Simulation summary

HfSnSSe3 (P3m1, trigonal), bromine atom occupying a sulfur lattice site, 1/4 substitution by PBE+D3(BJ) → substitution energy E_sub -0.15 eV
In2Ga4P3Sb3 (Pmm2), Cd substituting for In, 1 in 4 by PBE (remark: doubtful: it includes the strain energy of another functional's geometry) → substitution energy E_sub 0.14 eV
2H-MoS2 (P63/mmc, hexagonal), aluminum atom occupying a molybdenum lattice site, 1/8 substitution by r2SCAN (remark: doubtful: it includes the strain energy of another functional's geometry) → substitution energy E_sub 3.20 eV
FePtNi6 (Fm-3m, cubic), copper atom occupying an iron lattice site, 1/4 substitution by PET-OMat-S (machine-learned potential) → substitution energy E_sub 0.08 eV
ThBiSe (P4/nmm), Y substituting for Th, 1 in 8 by PBEsol (remark: doubtful) → substitution energy E_sub -0.53 eV
Si3GeO8 (C2, monoclinic), aluminum atom occupying a silicon lattice site (site 1 of 2), 1/12 substitution by PBE (remark: doubtful: it includes the strain energy of another functional's geometry) → substitution energy E_sub 2.18 eV
Lu8Te (P-62m, hexagonal), tungsten atom occupying a lutetium lattice site (13-fold site), 1/24 substitution by PBE → substitution energy E_sub 2.27 eV
NaCuAs (P63/mmc, hexagonal), titanium atom occupying a sodium lattice site, 1/8 substitution by r2SCAN (remark: doubtful) → substitution energy E_sub -0.82 eV
W4S7Te (P3m1, trigonal), chlorine atom occupying a sulfur lattice site (site 2 of 7), 1/21 substitution by PBE (remark: doubtful: it includes the strain energy of another functional's geometry) → substitution energy E_sub 1.72 eV
B3As2Sb (Imm2, orthorhombic), silicon atom occupying an arsenic lattice site, 1/10 substitution by LDA (remark: doubtful) → substitution energy E_sub 0.40 eV
Zr3ScN4 (Pm-3m, cubic), boron atom occupying a nitrogen lattice site (next to 2 Sc and 4 Zr), 1/16 substitution by SevenNet-l3i5 (machine-learned potential) → substitution energy E_sub 2.36 eV
TiSn3S8 (R-3m, rhombohedral), tellurium atom occupying a sulfur lattice site (next to 2 Sn and 1 Ti), 1/16 substitution by LDA (remark: doubtful: it includes the strain energy of another functional's geometry) → substitution energy E_sub 0.84 eV
CsBi2 (Fd-3m, cubic), magnesium atom occupying a bismuth lattice site, 1/16 substitution by PET-MAD-S 1.6 (machine-learned potential) → substitution energy E_sub 0.03 eV
Sr2Pd2In (P-1, triclinic), mercury atom occupying an indium lattice site, 1/6 substitution by PBE (remark: doubtful: it includes the strain energy of another functional's geometry) → substitution energy E_sub -0.45 eV
ZrTa4C5 (R-3m, rhombohedral), chlorine atom occupying a carbon lattice site (site 2 of 3), 1/20 substitution by rev-vdW-DF2 (remark: doubtful: it includes the strain energy of another functional's geometry) → substitution energy E_sub 2.25 eV
WVS3Se (P3m1, trigonal), antimony atom occupying a vanadium lattice site, 1/4 substitution by LDA (remark: doubtful: it includes the strain energy of another functional's geometry) → substitution energy E_sub 4.63 eV
Ba2CaWO6 (I4/m, tetragonal), potassium atom occupying a barium lattice site, 1/6 substitution by PBE (remark: doubtful: it includes the strain energy of another functional's geometry) → substitution energy E_sub 4.25 eV
Ti2MnOs (Fm-3m), Zn substituting for Mn, 1 in 8 by r²SCAN+rVV10 (remark: doubtful: it includes the strain energy of another functional's geometry) → substitution energy E_sub 0.16 eV
Li4SiO4 (P-1), F substituting for O (site 2 of 4), 1 in 16 by PBE → substitution energy E_sub 2.64 eV
PdAu (R-3m, rhombohedral), mercury atom occupying a gold lattice site, 1/16 substitution by MACE-MPA-0 (machine-learned potential) → substitution energy E_sub -0.16 eV
ZrCl3 (P63/mcm, hexagonal), phosphorus atom occupying a chlorine lattice site, 1/18 substitution by r²SCAN+D3(BJ) → substitution energy E_sub 2.55 eV
marcasite-type RuSb2 (Pnnm, orthorhombic), copper atom occupying a ruthenium lattice site, 1/8 substitution by PET-OMat-S (machine-learned potential) → substitution energy E_sub 1.16 eV
WSeTe (P63mc, hexagonal), tin atom occupying a tungsten lattice site, -1.5% biaxial strain in the (0001) plane, 1/8 doping by PBE (remark: doubtful: it includes the strain energy of another functional's geometry) → substitution energy E_sub 3.82 eV
alpha-SnO (P4/nmm, tetragonal), indium atom occupying a tin lattice site, 1/16 substitution by r²SCAN+rVV10 → substitution energy E_sub 0.09 eV
KNa3In2Al2 (P-4m2, tetragonal), lead atom occupying an indium lattice site (site 2 of 2), 1/8 substitution by PBEsol → substitution energy E_sub 0.01 eV
perovskite KMgF3, mercury atom occupying a potassium lattice site, 1/7 substitution by PET-OMat-S (machine-learned potential) → substitution energy E_sub 4.51 eV
ZrTiSe4 (P2/m, monoclinic), lanthanum atom occupying a zirconium lattice site, +2.4% biaxial strain in the (100) plane, 1/4 doping by optB88-vdW → substitution energy E_sub 0.64 eV
TaTi3Si4 (Pmmm), Nb substituting for Ta, 1 in 4 by PET-OMat-S (machine-learned potential) → substitution energy E_sub -0.23 eV
InGa2AlO6 (R3, rhombohedral), cadmium atom occupying an indium lattice site, 1/4 substitution by PET-OMat-S+D3(BJ) (machine-learned potential) → substitution energy E_sub 2.18 eV
rhombohedral SbI3 (R-3, rhombohedral), lead atom occupying an antimony lattice site, -0.5% biaxial strain in the (0001) plane, 1/8 doping by r²SCAN+rVV10 → substitution energy E_sub -0.18 eV
CsAgF3 (I4/mcm, tetragonal), barium atom occupying a cesium lattice site, 1/6 substitution by r²SCAN+SOC (remark: doubtful: it includes the strain energy of another functional's geometry) → substitution energy E_sub -4.21 eV
GaN (Cmc21), Zn substituting for Ga, under -1.2% of biaxial strain in the (11-20) plane, 1 in 16 by PET-OMat-S (machine-learned potential) → substitution energy E_sub 1.72 eV